Calculated properties

According to DFT (r2SCAN), hexagonal Zr₂S in #194 has an energy of formation of -1.23 eV per atom.
At the DFT (r2SCAN) level, cubic CaPb₃ in #221 shows an energy of formation of -0.41 eV per atom.
At the DFT (r2SCAN) level, rhombohedral TlCdAsTe₃ in #160 shows an energy of formation of -0.22 eV per atom.
According to DFT (PBEsol), tetragonal TiPd₂ in #139 has an energy of formation of -0.64 eV per atom.
According to DFT (r2SCAN), triclinic LiMoO₃ in #2 has an energy of formation of -2.20 eV per atom.
According to r²SCAN+rVV10, rhombohedral CuSnCl₃ in #161 has an energy of formation of -0.92 eV per atom.
According to DFT (PBE), delafossite-type copper tantalum nitride has an energy of formation of -0.53 eV per atom.
According to DFT (r2SCAN), LuHfAu4 in P4/mmm has an energy of formation of -0.77 eV per atom.
According to DFT (r2SCAN), monoclinic Th₃Hf(CN₂)₂N₄ in #5 has an energy of formation of -1.35 eV per atom.
At the DFT (r2SCAN) level, HfNiRh6 in P4/mmm shows an energy of formation of -0.34 eV per atom.
At the DFT (r2SCAN) level, cubic HfMoSi in #216 shows an energy of formation of 0.41 eV per atom.
According to r²SCAN+rVV10, trigonal RbTaPdAs₂ in #156 has an energy of formation of -0.46 eV per atom.
According to r²SCAN+rVV10, Sr4As2O in I4/mmm has an energy of formation of -1.88 eV per atom.
When Ca3Bi2 (P-3m1) is measured, the formation enthalpy is -448 kJ/mol (La2O3 type (D5_2), 298 K). At the DFT (PBEsol) level, trigonal tricalcium dibismuthide in #164 shows an energy of formation of -0.88 eV per atom.
At the optB86b-vdW level, orthorhombic copper(I) dicyanamide in #63 shows an energy of formation of 0.31 eV per atom.
According to DFT (PBEsol), Sr2ScTaO6 in P21/c has an energy of formation of -3.29 eV per atom.